1. CdTe, Fe substituting for Cd: r²SCAN+rVV10 with HSE06 band edges (remark: this method missed its lab check on levels) ZPL position for electron capture by a center of charge +1 1.14 eV, Franck–Condon relaxation energy on electron trapping by the +1 charge state 0.15 eV, average phonon energy ⟨ħω⟩ for electron trapping at a defect of charge +1 16 meV, lower limit of the Huang-Rhys parameter for electron capture at q = +1 9.1, classical barrier for electron capture by multiphonon emission at a center of charge +1 1.65 eV, full width at half maximum of the emission band at 300 K for electron capture at charge +1 0.21 eV